DFT results

Q: What does optB88-vdW//rev-vdW-DF2 give for CH3CH2I* → CH2CH2I* + H* on Rh(111) precovered with 3.0 PF3/nm² (supercell area of 1.01 nm²) (remark: the same calculation in rev-vdW-DF2 missed its lab check on clean surfaces' barriers; any barrier to entering the layer is left out; further bonds break past the saddle)?
A: The apparent activation barrier, referenced to the gas-phase reactant is -0.45 eV.

Task: estimate the HSE06-D3(BJ) on r²SCAN+rVV10 geometries result for one O2 molecule on H-terminated porous monolayer h-BN (free-standing, ten-atom two-fused-ring pore, 8 rim atoms with one H each) (physisorbed, upper face of a relaxed defect with inequivalent sides) (remark: the molecule can also react with the sheet).
Answer: net magnetic moment 2 Bohr magnetons and theoretical occupied–unoccupied gap at the Brillouin-zone centre (94-atom periodic sheet) 2.78 eV